Simulation summary

hydrogenated amorphous silicon, with 10% H was studied in HSE06 on r2SCAN+rVV10 cells (remark: a learned potential made the glass), where its computed electronic gap with band tails included equals 1.65 eV. Within optB88-vdW on rev-vdW-DF2 geometries, an ordered monolayer of the amine C6H7N (R-NH2 → RNH2*, R = phenyl) on pristine Co(0001) (coverage 3.17 molecules nm⁻², 1 per surface cell) (remark: this kind of calculation missed its lab check; such changes were mostly too negative; noisy by about 0.05 eV) is found to have a ΔWF upon coating of -1.95 eV.